First-principles data

At the PET-OMat-S (machine-learned potential) level, TiNiPt2Al2 (Amm2) shows a formation energy of -0.77 eV per atom.
According to HSE06, Ta3Ti3WIr5 (Cmmm) (2 + 2 superlattice) has a formation energy of -0.72 eV per atom.
At the PET-MAD-S 1.6 (machine-learned potential) level, PdPtAuZn (P4/mmm) (1 + 1 superlattice) shows a formation energy of -0.35 eV per atom.
At the SevenNet-0 (machine-learned potential) level, Ba2SbSnAs (P21/m) shows a formation energy of -0.89 eV per atom.
According to HSE06, As2CK2 (C2/m, No. 12) has a formation energy of 0.00 eV per atom.
According to SG4, InScSeTe (Pc, No. 7) (2 + 2 superlattice) has a formation energy of -0.97 eV per atom.
According to HSE06, CaCl3Na (R3c, No. 161) has a formation energy of -2.30 eV per atom.
At the N12 level, Ge2LuY (Pbcm, No. 57) (2 + 2 superlattice) shows a formation energy of -0.92 eV per atom.
According to BEEF-vdW, Hf4InGa (C2/m) (remark: doubtful: it includes the strain energy of another functional's geometry) has a formation energy of -0.19 eV per atom.
According to HSE06, ScRuGa (Imma) has a formation energy of -0.68 eV per atom.
At the r2SCAN level, B2 CoFe (Pm-3m) (remark: doubtful: it includes the strain energy of another functional's geometry) shows a formation energy of -0.22 eV per atom.
According to HSE06+D3(BJ), S2SnTe2Zr (Cm, No. 8) (remark: doubtful: it includes the strain energy of another functional's geometry) has a formation energy of -0.83 eV per atom.